DFT results

VB2O4 (space group C2/c), start: r²SCAN
functional: G0W0@r2SCAN
band gap by G0W0 from r2SCAN: 4.62 eV
least direct gap within one spin by G0W0 from r2SCAN: 4.64 eV
splitting of the conduction edge between the spins by G0W0 from r2SCAN: 0.00 eV
splitting of the valence edge between the spins by G0W0 from r2SCAN: 0.00 eV

nickel manganese oxide (Ni2Mn3O8) (space group C2/m), start: r²SCAN
functional: G0W0@r2SCAN
band gap by G0W0 from r2SCAN: 2.17 eV
least direct gap within one spin by G0W0 from r2SCAN: 2.34 eV
splitting of the conduction edge between the spins by G0W0 from r2SCAN: 0.09 eV
splitting of the valence edge between the spins by G0W0 from r2SCAN: 0.06 eV

magnesium aluminum chromium sulfide (Mg2AlCr3S8) (space group R-3m), start: r²SCAN
functional: G0W0@r2SCAN
band gap by G0W0 from r2SCAN: 2.89 eV
least direct gap within one spin by G0W0 from r2SCAN: 2.96 eV
splitting of the conduction edge between the spins by G0W0 from r2SCAN: 0.00 eV
splitting of the valence edge between the spins by G0W0 from r2SCAN: 0.00 eV

magnesium vanadium oxide (Mg4VO5) (space group C2/m), start: r²SCAN
functional: G0W0@r2SCAN
band gap by G0W0 from r2SCAN: 3.48 eV
least direct gap within one spin by G0W0 from r2SCAN: 3.61 eV
splitting of the conduction edge between the spins by G0W0 from r2SCAN: 0.00 eV
splitting of the valence edge between the spins by G0W0 from r2SCAN: 0.00 eV